Q: What does r²SCAN give for Cu2AuGa2 [C2/m]?
A: The permittivity at 633 nm (ε1) is -15 and the permittivity at 633 nm (ε2) is 19.

Task: estimate the r²SCAN result for BaSrAuSi3 [Fmmm, no. 69].
Answer: permittivity at 633 nm (ε1) 10 and permittivity at 633 nm (ε2) 16